Calculated properties

reaction Co(Me-amd)2(g) + 4 Zn(C2H5)2(g) → Co(s) + 4 Zn(g) + 10 C2H4(g) + 4 HCN(g) + 7 H2(g), Me-amd: N,N'-dimethylacetamidinate / r2SCAN+rVV10//rev-vdW-DF2 (remark: this method missed its lab check, putting depositions too far uphill) / electronic contribution to the reaction energy 18.48 eV / reaction free energy ΔG(T = 200 °C, pi = 1 bar for each gas) 3.77 eV / reaction free energy ΔG(T = 300 °C, pi = 1 bar for each gas) 1.16 eV / reaction free energy ΔG(T = 400 °C, pi = 1 bar for each gas) -1.44 eV
free-standing (101) slab of polar orthorhombic (Pca21) ZrO2 with 8 cation layers, polar direction c, surface excess of 1 O per 37 Å² on each side, as peroxo species / r2SCAN+rVV10 (remark: not checked against measurements; it may have no barrier to the lower form; only metastable; the k-mesh can miss a band edge) / IE (positive polar face) 3.93 eV / IE of the P⁻ face 6.81 eV / E_vac − E_CBM at the positive polar face 2.30 eV / electron affinity of the negative polar surface 5.17 eV / theoretical band gap Eg (counting any surface states) 1.63 eV
α-quartz SiO2(0001) with 9.7 geminal silanols per nm², reaction O-H* + WF6 → O-WF5* + HF (first ligand exchange), lateral cell size 1.44 nm² / transition-state theory on r2SCAN+rVV10 (remark: this method missed its lab check on barriers; a lower path may exist) / common logarithm of the reaction rate in s⁻¹ per open site under 1 Torr of reactant gas at 100 °C -5.5 / common logarithm of the reaction rate in s⁻¹ per open site under 1 Torr of reactant gas at 200 °C -4.3 / common logarithm of the reaction rate in s⁻¹ per open site under 1 Torr of reactant gas at 300 °C -3.5 / common logarithm of the reaction rate in s⁻¹ per open site under 1 Torr of reactant gas at 400 °C -2.9 / log10(k/s⁻¹) from the adsorbed state at 100 °C 1.3 / log10(k/s⁻¹) from the adsorbed state at 200 °C 3.3
stibnite Sb2S3 [Pnma], interstitial Zn / HSE06 (remark: a lower state may be missing; this method missed its lab check) / (0/2+) charge transition level above the VBM 1.10 eV / (0/2+) charge transition level below the CBM 0.73 eV
Rh(110)/m-Hf0.5Zr0.5O2(001) (P21/c)/Rh(110) capacitor under short-circuit boundary conditions, 8 cation planes thick, ordered alloy, clamped to the polar phase's lattice, twofold axis a along the polar phase's long axis, fcc Rh strained to fit the film, abrupt single-domain model / PBEsol on r2SCAN+rVV10 geometries (remark: the same calculation in HSE06 missed its lab check) / conduction band offset from the electrode Fermi level, mean of both interfaces 1.23 eV / hole Schottky barrier φp (top and bottom interface average) 2.55 eV
Y on Mo's site beside a vacancy of Se in free-standing monolayer 2H-MoSe2 / HSE06 (remark: may be a broken-symmetry spin state; such sites, shapes and spins missed their lab check) / total magnetic moment (spin only) in charge state 0 1 Bohr magnetons / total magnetic moment (spin only) in charge state -1 0.0 Bohr magnetons / total magnetic moment (spin only) in charge state -2 1 Bohr magnetons
ZnSnO3 with an amorphous structure, reaction Sn-O + HF → Sn-F + H-O of one molecule with one Sn-O bond, attack on the Sn of an SnO6 unit at one 2.05 Å bond chosen for a low saddle point, leaving O shared by 3 Sn at 109° and 144° to that bond / PBE0-D3(BJ) on r2SCAN+rVV10 geometries (remark: barely checked against measurements; a learned potential made the glass; probably about 0.2 eV too low, to judge by coupled cluster on molecules; the search is unsure in glasses with a metal; the attacked bond doesn't fully break; the energy may include a settling of the glass) / E(TS) − E(free molecule) − E(empty glass) 0.16 eV
(011) twin-boundary diffusion of interstitial F in C54 TiSi2, cell setting with a < b < c / RPBE (remark: not checked against measurements) / energy barrier to migration along [100] 1.22 eV / energy barrier to migration along [01-1] 1.10 eV